formula  case  method  remark  elastic modulus C11 [GPa]  elastic modulus C22 [GPa]  elastic modulus C33 [GPa]  elastic modulus C23 [GPa]  elastic modulus C13 [GPa]  elastic modulus C12 [GPa]
charge-compensated Y/Ge co-doped polar orthorhombic ZrO2 (Pca2_1) with Y on 12.5% and Ge on 6.25% of cation sites and vacancies on 3.12% of O sites  zero stress, single Zr26Y4Ge2O62 SQS, single domain, axis 1 ∥ long axis, axis 3 ∥ P (fluorite reference)  r2SCAN+rVV10  not checked against measurements; the polar phase is strongly distorted  301  366  354  119  99  123